Compound & Space group & Case & Method & Remark & Surface energy [J/m²] \\
\hline
Y3AuZn2 & P-3m1 & (11-20) surface, 7.5 Å film & HSE06 & doubtful: it includes the strain energy of another functional's geometry & 1.13 \\
CdHg2Zn2Se5 & Imm2 & (100) surface, 4.2 Å film & r2SCAN+rVV10 & - & 0.35 \\
Al₃NiRh₂(110) slab & No. 123 & t_film = 8.4 Å & PBEsol & - & 1.92 \\
Ag4Zn5Al & P4/mmm & (110) surface, 7.9 Å film & LDA & doubtful: it includes the strain energy of another functional's geometry & 1.25 \\